Calculated properties

Compound	Symmetry	Theory	Real part of the refractive index at 589 nm with the electric field perpendicular to c	c-axis refractive index at 589 nm
Al2Se2S	#109	r2SCAN+rVV10 shifted to the HSE06 gap	2.23	2.24
ScSnNbO6	P42nm	r2SCAN shifted to the HSE06 gap	2.12	2.24